DFT results

Crystal	Symmetry	Functional	Surface energy [J m-2]
triclinic Tm₃Bi₁₃O₂₄(1 0 1̄)	P1	r2SCAN	0.47